DFT results

We ran DFT (r2SCAN) on Ag2MgO2 in P-1 and found that its net magnetization is 0.0 μB per atom.
We ran r2SCAN+U+rVV10 on V2OCl4 in P21/m and found that its net magnetization is 0.0 μB per atom.
We ran DFT (r2SCAN) on Nb3Mn6GaGe2 in Immm and found that its net magnetization is 1.4 μB per atom.
When Th2HfTaSb2 in Immm is calculated with DFT (r2SCAN), the net magnetization is 0.0 μB per atom.
When NbRuS4 in C2/m is calculated with r2SCAN+rVV10, the net magnetization is 0.0 μB per atom.
When Co8Sn in I4/mmm is calculated with DFT (PBEsol), the net magnetization is 1.2 μB per atom.
When Pd3Te2 in Ia-3d is calculated with DFT (r2SCAN), the net magnetization is 0.0 μB per atom.
When TiSiOF6 in P-1 is calculated with r2SCAN+rVV10, the net magnetization is 0.0 μB per atom.
We ran DFT (r2SCAN) on SrSnAs in P4/nmm and found that its net magnetization is 0.0 μB per atom.
When LuCo in P6_3/mmc is calculated with DFT (r2SCAN), the net magnetization is 0.0 μB per atom.
We ran DFT (r2SCAN) on CuThNTe in P4/nmm and found that its net magnetization is 0.0 μB per atom.
We ran r2SCAN+rVV10 on AgNbS2 in P-6m2 and found that its net magnetization is 0.0 μB per atom.
We ran r2SCAN+rVV10 on Cu2Ge2Te3 in Imm2 and found that its net magnetization is 0.0 μB per atom.
We ran DFT (r2SCAN) on B2 RbF and found that its net magnetization is 0.0 μB per atom.
When Pd2Ir2S5 in Pna2_1 is calculated with r2SCAN+rVV10, the net magnetization is 0.0 μB per atom.
When NiAuNO5 in P-1 is calculated with r2SCAN+rVV10 (remark: the magnetic order is undecided), the net magnetization is 0.2 μB per atom.
When Bi2CoSnO6 in R-3m is calculated with r2SCAN+U+rVV10, the net magnetization is 0.0 μB per atom.
When CrNb21O17 in P4/mmm is calculated with DFT (r2SCAN) (remark: the magnetic order is undecided), the net magnetization is 0.0 μB per atom.
We ran DFT (r2SCAN) on Ni5B3 in Pnma and found that its net magnetization is 0.0 μB per atom.
We ran DFT (r2SCAN) on HfZr2C in P-31m and found that its net magnetization is 0.0 μB per atom.
We ran DFT (r2SCAN) on Zr4C3 in R-3m and found that its net magnetization is 0.0 μB per atom.
We ran DFT (r2SCAN) on Fe3CoSi4 in R3 and found that its net magnetization is 0.4 μB per atom.
We ran r2SCAN+rVV10 on Ra2Sb in I4/mmm and found that its net magnetization is 0.0 μB per atom.
We ran r2SCAN+rVV10 on PAt3O4 in R3 and found that its net magnetization is 0.0 μB per atom.